Computed values

According to LAK on r2SCAN geometries, an O atom (bonded to 1 In and 3 Zn at 2.00 to 2.20 Å) in amorphous InGaZnO4 of low density (4.75 g/cm³) (defect-free, quenched sample 3) (remark: such values missed their lab check; a learned potential made the glass) has an oxygen-17 quadrupolar coupling C_Q of 4.22 MHz. At the LAK on r2SCAN geometries level, an O atom (bonded to 2 In and 2 Zn; 3.42 Å from the defect) at an O vacancy (charge 0; the missing O was bonded to 2 In, 1 Ga and 1 Zn; nearest metals In at 1.6 Å, In at 2.0 Å, Zn at 2.5 Å, Ga at 2.8 Å and Zn at 3.6 Å) in amorphous oxide with a metal composition of In:Ga:Zn = 5:1:3 (remark: such values missed their lab check; a learned potential made the glass) shows an oxygen-17 quadrupolar coupling C_Q of -1.86 MHz.